Computed values

* K2NaCdBr5 (Cmc2_1): hybrid DFT (HSE06) calculated minimum direct band gap 3.93 eV, calculated band gap including spin-orbit coupling 3.82 eV, calculated SOC-corrected minimum direct gap 3.83 eV
* NaCuCdSe2 (P2/c): hybrid DFT (HSE06) calculated minimum direct band gap 2.76 eV, calculated band gap including spin-orbit coupling 2.44 eV